{"compound": "orthorhombic InGa2As3", "space_group": "Pmm2", "system": "neutral gallium monovacancy (site 2 of 3), 24-atom supercell, elemental reference states", "method": "LDA", "remark": "doubtful: it includes the strain energy of another functional's geometry", "formation energy [eV]": 3.24}
{"compound": "tetragonal SnGe7C2", "space_group": "I-4m2", "system": "neutral germanium-on-carbon antisite, 50-atom supercell, elemental reference states", "method": "r2SCAN", "formation energy [eV]": -2.74}
{"compound": "Ga4AsSb3", "space_group": "Cm", "system": "neutral Ga vacancy (site 4 of 6), 32-atom cell, from the pure elements", "method": "HSE06", "remark": "doubtful: it includes the strain energy of another functional's geometry", "formation energy [eV]": 3.00}
{"compound": "Zr5TiN6", "space_group": "P-3m1", "system": "neutral O interstitial, 36-atom cell, from the pure elements", "method": "LDA", "remark": "doubtful: it includes the strain energy of another functional's geometry", "formation energy [eV]": -1.30}
{"compound": "tetragonal MgPt6Al", "space_group": "P4/mmm", "system": "neutral magnesium-on-platinum antisite (next to 4 Al and 8 Pt), 32-atom supercell, elemental reference states", "method": "MS-PBEl", "remark": "doubtful: it includes the strain energy of another functional's geometry", "formation energy [eV]": -0.68}
{"compound": "LiCaUF8", "space_group": "I-4", "system": "neutral He interstitial, 33-atom cell, from the pure elements", "method": "N12", "remark": "doubtful: it includes the strain energy of another functional's geometry", "formation energy [eV]": 0.38}
{"compound": "YAu8Al4", "space_group": "C2/m", "system": "neutral C interstitial, 26-atom cell, from the pure elements", "method": "r²SCAN+SOC", "remark": "doubtful: it includes the strain energy of another functional's geometry", "formation energy [eV]": 2.98}
{"compound": "Y2Pd2Ga3", "space_group": "C2/m", "system": "neutral Pd vacancy, 28-atom cell, from the pure elements", "method": "PET-OMat-S (machine-learned potential)", "formation energy [eV]": 2.03}
{"compound": "Ca2PdCu4Ge3", "space_group": "P-4m2", "system": "neutral Ca vacancy, 30-atom cell, from the pure elements", "method": "r²SCAN+SOC", "remark": "doubtful: it includes the strain energy of another functional's geometry", "formation energy [eV]": 3.64}
{"compound": "In2Al4N3P3", "space_group": "P3m1", "system": "neutral Al vacancy (site 3 of 4), 48-atom cell, from the pure elements", "method": "SCAN+rVV10", "remark": "doubtful: it includes the strain energy of another functional's geometry", "formation energy [eV]": 5.31}
{"compound": "tetragonal Mg2Zr2Ti", "space_group": "I4/mmm", "system": "neutral interstitial zirconium, 65-atom supercell, elemental reference states", "method": "SOGGA", "remark": "doubtful: it includes the strain energy of another functional's geometry", "formation energy [eV]": 2.71}
{"compound": "orthorhombic Au4FBr3", "space_group": "Cmm2", "system": "neutral gold monovacancy (next to 1 F), 32-atom supercell, elemental reference states", "method": "r²SCAN+D3(BJ)", "formation energy [eV]": -0.06}